First-principles data

We ran LDA on hexagonal W-Al compound WAl₅ [P6₃22] and found that its electronic density of states near the Fermi level (within about 0.4 eV) is 0.184 states/eV per atom.
We ran r2SCAN on bcc Rb and found that its electronic density of states near the Fermi level (within about 0.4 eV) is 0.846 states/eV per atom.
When the (001) facet of rutile TiO₂ [P4₂/mnm] (slab thickness = 5.9 Å) is calculated with PBEsol, the EA is 4.11 eV. In the lab, TiO2 (rutile, P42/mnm) shows an electron affinity of 4 eV (single crystal, derived from Au barrier height, assuming effective mass 9 m0, Au Schottky barrier).
We ran optB86b-vdW on the (0001) facet of α-quartz GeO₂ (slab thickness = 9.6 Å) and found that its E_vac − E_VBM is 8.43 eV.
We ran PBE on a neutral C interstitial in Si4Ge3C [P-43m] (32-atom cell) and found that its electronic density of states near the Fermi level (within about 0.4 eV) is 0.209 states/eV per atom.
We ran MACE-MPA-0 (machine-learned potential) on a neutral O interstitial in CdHgSe2 [P1] (24-atom cell, from the pure elements) and found that its energy of formation is -0.05 eV.
When a (111)-cut slab of Sc (approximately 8 Å thick, with Ti on the outermost Sc sites) is calculated with PBE, the electronic density of states near the Fermi level (within about 0.2 eV) is 2.005 states/eV per atom, the degree of spin polarisation around EF is 15.11 % and the largest on-site spin moment is 1.356 μB.
We ran WC on the (100) surface of tetragonal WSi2 [I4/mmm] (4.8 Å film) (remark: doubtful: it includes the strain energy of another functional's geometry) and found that its γ_surf is 2.86 J/m².
When the (100) facet of monoclinic AgKSb₂S₄ [C2] (slab thickness = 17.1 Å) is calculated with r2SCAN, the average distance from each atom to its closest neighbor is 2.526 Å, the film thickness (nucleus to nucleus) is 16.91 Å and the smallest interatomic separation is 2.409 Å.
We ran PBE on the (100) surface of ZrTiO4 [I-4m2] (7.8 Å film) and found that its E_vac − E_VBM is 6.80 eV.
When B2 TlMg is calculated with PBEsol, the lattice parameter along the a axis is 3.615 Å. Experimentally, it has a = 3.63 Å (CsCl type).
We ran PBE on the (11-20) surface of B2NP [R3m] (8.7 Å film) and found that its E_vac − E_VBM is 4.62 eV.
When the (001) facet of orthorhombic Nb₂HfCN₂ [Immm] (slab thickness = 18.8 Å) is calculated with PBEsol, the γ_surf is 2.32 J/m².
We ran PBE on the (11-20) surface of EuMnO2 [R-3m] (3.4 Å film) (remark: not the ground state) and found that its work function Φ is 2.20 eV.
We ran LDA+U on ilmenite TiCoO₃ and found that its magnetic moment per atom is 0.60 μ_B/atom.
When a Pb-for-Al substitution (PbAl) (site 2 of 2) in monoclinic scandium indium aluminum nitride (ScInAl₄N₆) [Cm] (1 of 12 replaced) is calculated with PBE, the net spin magnetic moment per cell is 0.929 μB and the largest on-site spin moment is 0.259 μB.